Simulation summary

1. Mo2Zn, (10-10) film, about 12 Å thick ({211} on the underlying cubic axes), with W for the outermost Mo: LDA (VWN) computed energy gap 0.00 eV
2. (11$\bar{2}$0)-oriented SrPd$_{2}$Al surface (R$\bar{3}$m, no. 166), 8.7 Å slab: PBEsol computed energy gap 0.00 eV
3. Ca3In3Sn2 (Cmcm), (010) surface, 11.6 Å film: HSE06 computed energy gap 0.00 eV
4. (0 0 1)-oriented RhBiSe surface (P2$_{1}$3, no. 198), 6.3 Å slab: vdW-DF-cx computed energy gap 0.00 eV
5. Mg3RhCu2, (110) film, about 9 Å thick: HSE06 computed energy gap 0.00 eV
6. Fe5Ga3 (Cmmm): LDA computed energy gap 0.00 eV
7. Sr$_{4}$Ca$_{3}$, (110) slab, parent-cubic {110} orientation, thickness of about 10 Å, with replacement of the outermost calcium by yttrium: HSE06 computed energy gap 0.00 eV
8. Nb (Im-3m): r2SCAN computed energy gap 0.00 eV [measured: band gap = 0 eV (a metal, no gap)]